DFT results

| formula | symmetry | system | functional | remark | result |
|---|---|---|---|---|---|
| CoSi | P213 | interstitial Br, most stable site, Br next to 3 Co and 3 Si, host Co displaced off the lattice sites | r2SCAN | rough, from a coarse k-mesh | relaxation volume 31.0 Å³ |
| zinc-blende ZnSe | F-43m | Li on Zn's site next to a vacancy of Se, in its lowest form at each charge | DD-r²SCAN | not checked against measurements | relaxation volume (charge +1, Fermi level at the valence band top) 17.5 Å³; relaxation volume (charge +1, Fermi level at the conduction band bottom) 28.7 Å³; slope of the formation energy with tensile biaxial strain in the (001) plane (charge +1, Fermi level at the valence band top) -60 meV/%; slope of the formation energy with tensile strain under uniaxial stress along [110] (charge +1, Fermi level at the valence band top, minimum over orientations) -39 meV/%; slope of the formation energy with tensile strain under uniaxial stress along [110] (charge +1, Fermi level at the valence band top, maximum over orientations) -22 meV/% |
| cubic Y2O3 | No. 206 | pair made of magnesium on the yttrium site and a vacancy on the yttrium sublattice (Mg_Y–V_Y), in the lowest-energy configuration along its migration path | r2SCAN | the pair may not be bound; a rival form or path lies close; an unsure charge correction; not checked against measurements | relaxation volume (charge -4, Fermi level at the valence band top) 9.9 Å³; relaxation volume (charge -4, Fermi level at the conduction band bottom) -7.5 Å³ |
| GaAs | - | molybdenum interstitial defect (Mo_i), energetically preferred configuration in each charge state | DD-r²SCAN | - | relaxation volume (charge 0) 7.6 Å³; slope of the formation energy with tensile biaxial strain in the (001) plane (charge 0) -41 meV/%; slope of the formation energy with tensile strain under uniaxial stress along [110] (charge 0) -20 meV/% |